Within r2SCAN+rVV10, a single Mo adatom on Al(111) with W in a quarter of its top layer (remark: the added element's arrangement is assumed) is found to have a d_min(adatom–Al) at the saddle point of the lowest-energy hopping path of 2.62 Å, a height above the topmost atom of the clean surface at the saddle point of the lowest-barrier hop of 2.04 Å and an unsigned Hirshfeld spin moment of the adatom in the transition state for the easiest hop of 4.06 μB.